First-principles data

crystal & space group & case & method & remark & result \\
\hline
Pd$_{3}$Se$_{4}$ & R$\bar{3}$m, #166 & - & optB88-vdW & - & average DOS within approximately ±0.4 eV of the Fermi level 0.401 states/eV per atom \\
TaPd & P4/nmm, #129 & tungsten at the tantalum position (W$_{Ta}$), 1 in every 16 substituted & DFT-PBEsol & - & average DOS within approximately ±0.4 eV of the Fermi level 0.655 states/eV per atom \\
Hf$_{5}$Ti$_{2}$C$_{7}$ & C2/m, #12 & silicon at the carbon position (Si$_{C}$) (site 2 of 4), 1 in every 21 substituted & DFT-HSE06 & - & average DOS within approximately ±0.4 eV of the Fermi level 0.122 states/eV per atom \\
YCu2Sb2S2O4 & I4/mmm & P substituting for S, 1 in 8 & rVV10 & - & average DOS within approximately ±0.4 eV of the Fermi level 0.323 states/eV per atom \\
LaYBiTe & R3m, #160 & selenium at the tellurium position (Se$_{Te}$), 1 in every 7 substituted & DFT (LDA) & - & average DOS within approximately ±0.4 eV of the Fermi level 0.406 states/eV per atom \\
YSc2Pd4In & R-3m & Gd substituting for Y, 1 in 4 & DFT-PBEsol & - & average DOS within approximately ±0.4 eV of the Fermi level 0.595 states/eV per atom; spin polarisation in the vicinity of the Fermi level -0.31 %; net spin magnetisation per cell 7.246 μB; largest on-site spin moment 6.991 μB \\
HfNiAuAl & P$\bar{3}$m1, #164 & zirconium at the hafnium position (Zr$_{Hf}$), 1 in every 8 substituted & r²SCAN+SOC & - & average DOS within approximately ±0.4 eV of the Fermi level 0.415 states/eV per atom \\
Rh$_{2}$Pt$_{9}$Au & P4/mmm, #123 & - & DFT-HSE06 & - & average DOS within approximately ±0.4 eV of the Fermi level 0.985 states/eV per atom \\
Zr$_{2}$FePt$_{9}$ & P4/mmm, #123 & - & TM & not the ground state & average DOS within approximately ±0.4 eV of the Fermi level 0.568 states/eV per atom; spin polarisation in the vicinity of the Fermi level -24.66 %; largest on-site spin moment 3.440 μB \\
Ag$_{5}$Al$_{7}$ & P2/m, #10 & neutral silver-on-aluminum antisite (Ag$_{Al}$) (next to 2 Ag and 10 Al), 24 atoms per supercell & DFT-HSE06 & - & average DOS within approximately ±0.4 eV of the Fermi level 0.284 states/eV per atom \\
Mo4P3As5 & Cm & neutral O interstitial, 36-atom cell & DFT-HSE06 & - & average DOS within approximately ±0.4 eV of the Fermi level 0.207 states/eV per atom \\
Zr$_{3}$Pt$_{5}$ & P4/mmm, #123 & titanium at the zirconium position (Ti$_{Zr}$) (14-fold site), 1 in every 12 substituted & HISS & - & average DOS within approximately ±0.4 eV of the Fermi level 0.328 states/eV per atom \\